First-principles data

The (001) surface of NbPS (Immm) (12.0 Å film) was studied in LDA, where its mean density of states in a window of roughly ±0.2 eV centred on EF equals 0.321 states/eV per atom. CrB-type NiB was studied in BLYP, where its mean density of states in a window of roughly ±0.2 eV centred on EF equals 0.283 states/eV per atom and its ⟨vF⟩ equals 4.787 10⁵ m/s. WMoGeSi3 (Amm2) was studied in RPBE (remark: doubtful), where its mean density of states in a window of roughly ±0.2 eV centred on EF equals 0.097 states/eV per atom. The (101) surface of NiIn2 (I4/mcm) (10.5 Å film) was studied in PBEsol (remark: doubtful), where its mean density of states in a window of roughly ±0.2 eV centred on EF equals 0.562 states/eV per atom. Within PBE, hcp Sc is found to have a mean density of states in a window of roughly ±0.2 eV centred on EF of 1.936 states/eV per atom and a ⟨vF⟩ of 2.362 10⁵ m/s. the orthorhombic AgCa(0 0 1) surface (Cmcm) (9.4 Å slab) was studied in WC, where its mean density of states in a window of roughly ±0.2 eV centred on EF equals 0.577 states/eV per atom. Within PBE, a (010) film of LiBC5 (about 12 Å thick ({10-10} on the underlying hexagonal axes), with Si for the outermost C) is found to have a mean density of states in a window of roughly ±0.2 eV centred on EF of 0.045 states/eV per atom. Within PBE, cubic Li₂LuMg (Fm-3m) is found to have a mean density of states in a window of roughly ±0.2 eV centred on EF of 1.133 states/eV per atom and a ⟨vF⟩ of 3.069 10⁵ m/s. Within LDA, orthorhombic TiLaGe₂ (Cmcm) is found to have a mean density of states in a window of roughly ±0.2 eV centred on EF of 0.648 states/eV per atom. the orthorhombic ordered Hf₀.₅Ti₀.₅Si(1 0 0) surface (Pmn2₁) (3.7 Å slab) was studied in r2SCAN, where its mean density of states in a window of roughly ±0.2 eV centred on EF equals 0.574 states/eV per atom. Within PBEsol, orthorhombic Nb₂GeS (Imm2) (remark: doubtful) is found to have a mean density of states in a window of roughly ±0.2 eV centred on EF of 0.198 states/eV per atom. Within r2SCAN, the hexagonal AuLuGe(11-20) surface (P6₃mc) (4.4 Å slab) is found to have a mean density of states in a window of roughly ±0.2 eV centred on EF of 0.300 states/eV per atom. Within PBEsol, a two-dimensional (2D) nanosheet of trigonal ZrSeTe (P3m1) (1-layer) is found to have a mean density of states in a window of roughly ±0.2 eV centred on EF of 0.269 states/eV per atom. A slab model of the (001) surface of BiSn (t ≈ 10 Å, outermost Sn atoms replaced with Al) was studied in PBEsol (remark: doubtful), where its mean density of states in a window of roughly ±0.2 eV centred on EF equals 0.558 states/eV per atom. Within r2SCAN, the hexagonal Co₂Fe(11-20) surface (P-6m2) (7.3 Å slab) (remark: doubtful: the cells may differ in a second way, such as a distortion that only some of them made, so their differences needn't come from the stated change) is found to have a mean density of states in a window of roughly ±0.2 eV centred on EF of 0.682 states/eV per atom and a DOS spin polarization near EF of -56.18 %. Within r2SCAN, the (100) surface of RhNiAs (P4/nmm) (3.6 Å film) is found to have a mean density of states in a window of roughly ±0.2 eV centred on EF of 0.711 states/eV per atom. Within vdW-DF-cx, rhombohedral Al₃Ni (R-3m) is found to have a mean density of states in a window of roughly ±0.2 eV centred on EF of 0.313 states/eV per atom. tetragonal TiWO₄ (I-4m2) was studied in WC, where its mean density of states in a window of roughly ±0.2 eV centred on EF equals 0.300 states/eV per atom. Within PBEsol, γ-MoC (P-6m2) is found to have a mean density of states in a window of roughly ±0.2 eV centred on EF of 0.210 states/eV per atom and a ⟨vF⟩ of 5.747 10⁵ m/s. A two-dimensional (2D) nanosheet of trigonal NbSSe (P-3m1) (3L) was studied in LDA, where its mean density of states in a window of roughly ±0.2 eV centred on EF equals 0.887 states/eV per atom. In2Al5 (C2/m) was studied in PBEsol+D3(BJ), where its mean density of states in a window of roughly ±0.2 eV centred on EF equals 0.398 states/eV per atom. the monoclinic AlTi(0 1 0) surface (C2/m) (7.3 Å slab) was studied in PBE, where its mean density of states in a window of roughly ±0.2 eV centred on EF equals 0.918 states/eV per atom. A slab model of the (001) surface of Al₅Co (≈13-Å-thick layer, film plane {111} in the underlying cubic frame, outermost Al exchanged for Fe) was studied in PBEsol, where its mean density of states in a window of roughly ±0.2 eV centred on EF equals 0.747 states/eV per atom, its DOS spin polarization near EF equals -35.53 % and its highest spin magnetic moment among all atomic sites equals 2.294 Bohr magnetons. Within PBEsol, the cubic CoFe(1 1 0) surface (Pm-3m) (7.9 Å slab) is found to have a mean density of states in a window of roughly ±0.2 eV centred on EF of 0.706 states/eV per atom, a DOS spin polarization near EF of -55.65 % and a highest spin magnetic moment among all atomic sites of 2.826 Bohr magnetons. A two-dimensional (2D) nanosheet of rhombohedral ZnCuAsBr (R3m) (1-layer) was studied in PBE+D3(BJ), where its mean density of states in a window of roughly ±0.2 eV centred on EF equals 0.248 states/eV per atom. Within PBE, the orthorhombic IrRuGe₂(0 1 0) surface (Pmn2₁) (11.8 Å slab) is found to have a mean density of states in a window of roughly ±0.2 eV centred on EF of 0.558 states/eV per atom. rhombohedral Si₂CGe (R3m) was studied in PBEsol, where its mean density of states in a window of roughly ±0.2 eV centred on EF equals 0.214 states/eV per atom. CoNiSi2 (Pmc21) was studied in r2SCAN, where its mean density of states in a window of roughly ±0.2 eV centred on EF equals 0.316 states/eV per atom. the anti-NiAs-type NbN(10-10) surface (10.3 Å slab) was studied in PBEsol, where its mean density of states in a window of roughly ±0.2 eV centred on EF equals 0.532 states/eV per atom. A two-dimensional (2D) nanosheet of monoclinic MoTaS₄ (Pm) (2L) was studied in PBE+D3(BJ), where its mean density of states in a window of roughly ±0.2 eV centred on EF equals 0.467 states/eV per atom. A slab model of the (0001) surface of VSi₂ (slab thickness of about 10 Å) was studied in PBEsol, where its mean density of states in a window of roughly ±0.2 eV centred on EF equals 0.657 states/eV per atom, its DOS spin polarization near EF equals -7.08 % and its highest spin magnetic moment among all atomic sites equals 0.894 Bohr magnetons. tetragonal Bi₂Fe₂CuAu (P-4m2) was studied in AM05, where its mean density of states in a window of roughly ±0.2 eV centred on EF equals 0.986 states/eV per atom, its DOS spin polarization near EF equals -56.30 % and its highest spin magnetic moment among all atomic sites equals 2.590 Bohr magnetons.